According to r2SCAN+rVV10, the reaction MoO2Br2 → MoO2Br* + Br* at a full inhibitor layer of butanethiol (bound by BuSH → C4H9S* + ½ H2; 6.1 per nm²) on bare W(110) (1.48 nm² cell) (remark: the inhibitors move aside, over an unknown barrier) has a r‡(Mo–Br) for the reacting atoms of 3.43 Å, a r‡(Mo–W) for the reacting atoms of 3.48 Å and a r‡(Br–W) for the reacting atoms of 3.62 Å.